When an added C atom (bonded to 1 H at 1.10 Å, 1 O at 1.47 Å and 2 Si at 1.84 to 1.97 Å; 1.0 Å into the amorphous SiO2 from the interface at the Si face (0001) of 4H-SiC) at interstitial C (charge 0; 1.0 Å into the amorphous SiO2 from the interface at the Si face (0001) of 4H-SiC) in a stack of SiO2 on the polar faces of 4H-SiC is calculated with hybrid DFT (HSE06) (remark: one small model of the interface; a bond of the stack has broken), the IAO partial charge on C in the ground state is -0.56 e. When the gas-phase dissociative ionization e⁻ + iPr-fmd → (CH3)2CHNCNCH(CH3)2⁺ + H + 2 e⁻ (parent molecule: the neutral radical of the N,N'-diisopropylformamidinato ligand) is calculated with CCSD(T)//ωB97X-D3(BJ) (remark: not checked against measurements), the thermochemical reaction threshold ΔE(0 K) is 9.88 eV. We ran ωB97M-V//ωB97X-D3(BJ) on the product complex for SiCl₃(CH₂CH₂CH₃) + Si(O)(OSiH₃)₃ → SiCl₃(CH₂CH₂CH₂) + Si(OH)(OSiH₃)₃ in the gas phase (doublet; second reactant: a molecular model of a non-bridging oxygen, which is an Si-O radical; surface modeled: silica) (remark: not checked against measurements) and found that its H_rel (298 K, separated reactants as zero) is -112.4 kJ/mol. We ran r²SCAN on r²SCAN+rVV10 geometries on Y in place of Hf at the 180° domain wall on (100) in polar orthorhombic (Pca21) HfO2 (with the tetragonal pattern kept and the polar layers in register, charge -1, defect at (0.5, 0, 0.5) of the non-polar parent's cell, one defect per 51 Å² of wall) (remark: not checked against measurements; uncorrected for its images' field, which can attract the wall) and found that its defect energy offset between the two domains, magnitude is 0.002 eV. We ran r²SCAN with HSE06 band edges on Au on Ti's site in rutile TiO2 (space group P42/mnm) (remark: spin-orbit coupling matters here, and is left out; less sure for a partly filled d or f shell; a charge may not be stable; the host's gap is unsure) and found that its charge-state transition level (2-/-) referenced to the VBM is 2.23 eV, its charge-state transition level (2-/-) under the CBM is 1.15 eV, its charge-state transition level (3-/2-) referenced to the VBM is 2.44 eV and its charge-state transition level (3-/2-) under the CBM is 0.94 eV. When a Cl atom (in Cl2HSi; bonded to Si, and to Ni of the surface) of reacted SiHCl3 (split into Cl2HSi (on Ni and Si) and Cl (on Si)) on bare NiSi (010) substrate (Pnma axes, b < a, c) (adsorbate coverage of 0.89 per nm²) is calculated with RPBE ΔSCF on r²SCAN+rVV10 geometries (remark: its lab check passed, but had no case like this; the thin slab distorts; the surface is metastable, as it has a lower form; other products may be lower), the Cl 2p3/2 core-electron binding energy (CEBE) from E_F on a scale anchored to one measured line is 199.57 eV. We ran DFT (r2SCAN) on bcc W(100) with one adsorbed W atom per cell (161 Å² surface cell) (remark: the bare face reconstructs in this cell) and found that its mean distance between added W atoms and their bonded W neighbors in the substrate is 2.66 Å. We ran harmonic transition-state theory on optB88-vdW//rev-vdW-DF2 on CH₃C(CH₂)CH₂* → CH₃C(CH)CH₂* + H* on Mo(321) (remark: the same calculation in rev-vdW-DF2 missed its lab check on barriers) and found that its log10(k_f/s⁻¹) at 200 °C is 4.0, its log10(k_f/s⁻¹) at 300 °C is 5.6, its log10(k_f/s⁻¹) at 400 °C is 6.7 and its log10 of the reverse rate constant in s⁻¹ at 300 °C, per site at unit coverages is 2.6.